Q: What does r²SCAN give for the (100) face of orthorhombic SrMgGe (Pnma, No. 62) (film 3.9 angstroms in thickness)?
A: The calculated band gap is 0.00 eV.

Task: estimate the BEEF-vdW result for Ba2AgSi (R3m) (remark: doubtful: it includes the strain energy of another functional's geometry).
Answer: heat of formation -0.28 eV/atom